With r²SCAN+rVV10 and r²SCAN, we obtain for SnGe3Se4 (space group Pm) a position of the strongest Raman peak of 153 cm-1, a percentage of the total Raman spectral area in the strongest line of 17, a Raman efficiency (strongest line) of 17000 ×10⁻⁹ per cm per sr, a summed Raman efficiency ΣS_i (all peaks) of 100000 ×10⁻⁹ per cm per sr and an average ion-clamped dielectric constant of 13.53. Calculations on tetragonal C12H10CdN2O4 (space group I4122) with r²SCAN+rVV10 and r²SCAN yield a position of the strongest Raman peak of 122 cm-1, a percentage of the total Raman spectral area in the strongest line of 14, a Raman efficiency (strongest line) of 200 ×10⁻⁹ per cm per sr, a summed Raman efficiency ΣS_i (all peaks) of 1400 ×10⁻⁹ per cm per sr and an average ion-clamped dielectric constant of 2.86. With DFT-r2SCAN, we obtain for monoclinic BaSrHfZrO6 (space group P21) a position of the strongest Raman peak of 58 cm-1, a percentage of the total Raman spectral area in the strongest line of 28, a Raman efficiency (strongest line) of 53 ×10⁻⁹ per cm per sr, a summed Raman efficiency ΣS_i (all peaks) of 190 ×10⁻⁹ per cm per sr and an average ion-clamped dielectric constant of 4.29. With r²SCAN+rVV10 and r²SCAN, we obtain for zinc-blende InP (space group F-43m) a position of the strongest Raman peak of 300 cm-1, a percentage of the total Raman spectral area in the strongest line of 100, a Raman efficiency (strongest line) of 900 ×10⁻⁹ per cm per sr, a summed Raman efficiency ΣS_i (all peaks) of 900 ×10⁻⁹ per cm per sr and an average ion-clamped dielectric constant of 9.62. Experiment gives it an electronic permittivity of 9.6 (cubic). With DFT-r2SCAN, we obtain for orthorhombic SiO2 (space group C2221) a position of the strongest Raman peak of 386 cm-1, a percentage of the total Raman spectral area in the strongest line of 36, a Raman efficiency (strongest line) of 21 ×10⁻⁹ per cm per sr, a summed Raman efficiency ΣS_i (all peaks) of 59 ×10⁻⁹ per cm per sr and an average ion-clamped dielectric constant of 2.15. In the lab, SiO2 (amorphous) shows an electronic permittivity of 2.15 (high-frequency dielectric constant). With DFT-r2SCAN, we obtain for half-Heusler YNiSb a position of the strongest Raman peak of 166 cm-1, a percentage of the total Raman spectral area in the strongest line of 92, a Raman efficiency (strongest line) of 12000 ×10⁻⁹ per cm per sr, a summed Raman efficiency ΣS_i (all peaks) of 13000 ×10⁻⁹ per cm per sr and an average ion-clamped dielectric constant of 16.68. With r²SCAN+rVV10 and r²SCAN, we obtain for monoclinic Ag2CdSiSe3S (space group Cm) a position of the strongest Raman peak of 266 cm-1, a percentage of the total Raman spectral area in the strongest line of 33, a Raman efficiency (strongest line) of 1900 ×10⁻⁹ per cm per sr, a summed Raman efficiency ΣS_i (all peaks) of 5800 ×10⁻⁹ per cm per sr and an average ion-clamped dielectric constant of 6.84. With DFT-r2SCAN, we obtain for orthorhombic Sr2Ta2O7 (space group Cmcm) a position of the strongest Raman peak of 829 cm-1, a percentage of the total Raman spectral area in the strongest line of 30, a Raman efficiency (strongest line) of 280 ×10⁻⁹ per cm per sr, a summed Raman efficiency ΣS_i (all peaks) of 920 ×10⁻⁹ per cm per sr and an average ion-clamped dielectric constant of 4.12.